Computed values

With r²SCAN+U, we obtain for Ca3FeSnO6 (space group R-3c, rhombohedral) a calculated band gap of 3.02 eV.
With an optimally tuned hybrid with spin-orbit coupling, we obtain for CsHSO4 (space group P21) a calculated band gap of 10.20 eV.
Calculations on Rb2HfSb2 (space group Ibam) with PBE yield a calculated band gap of 0.33 eV.
Calculations on LiAlSeCl2 (space group Cc) with r²SCAN+rVV10 yield a calculated band gap of 4.43 eV.
Calculations on ThTaN3 (space group R3c, rhombohedral) with HSE06 yield a calculated band gap of 2.86 eV.
Calculations on Rb2OsF6 (space group P-3m1, trigonal) with HSE06 yield a calculated band gap of 2.33 eV.
With r²SCAN+U, we obtain for Li2NiPtO4 (space group P2/m, monoclinic) a calculated band gap of 1.55 eV.
With r²SCAN+rVV10, we obtain for Ag3AuO2 (space group R-3m, rhombohedral) a calculated band gap of 1.41 eV.
Calculations on MgZnS2 (space group Pna21) with HSE06 yield a calculated band gap of 4.08 eV.
Calculations on Rb5Te3 (space group I4/m, tetragonal) with r²SCAN+rVV10 yield a calculated band gap of 0.55 eV.
With PBE, we obtain for Rb2ScBr3Cl2 (space group P21, monoclinic) (NSP calculation) a calculated band gap of 3.75 eV.
With r2SCAN, we obtain for Ta2V3Ga (space group P63/mmc, hexagonal) a calculated band gap of 0.00 eV.
With PBE, we obtain for Cr2Re2Mn (space group I4/mmm, tetragonal) a calculated band gap of 0.00 eV.
With HSE06, we obtain for Li2MgTiO4 (space group P4/nmm) a calculated band gap of 3.82 eV.
With r²SCAN+rVV10, we obtain for PdPtBr4 (space group C2/c, monoclinic) a calculated band gap of 0.73 eV.
With r2SCAN, we obtain for KAgLu2Se4 (space group Imma, orthorhombic) a calculated band gap of 2.04 eV.